* amorphous aluminum-oxygen (40 at.% Al and 60 at.% O): r2SCAN+rVV10 (remark: a learned potential made the glass) specific heat capacity in the harmonic approximation at 500 K 1.01 J g⁻¹ K⁻¹, specific heat capacity in the harmonic approximation at 600 K 1.07 J g⁻¹ K⁻¹